Calculated properties

Formula  Symmetry  System  Theory  Density of states within about 0.4 eV of the Fermi energy [states/eV per atom]
hexagonal GaSc3O  P6_3/mmc, No. 194  In at the Ga position, 1 in 6  r²SCAN  0.779